Calculated properties

compound & symmetry & theory & calculated smallest direct gap [eV] \\
\hline
CsF$_{4}$PdRb & Pmmm & LC-ωPBE & 10.08 \\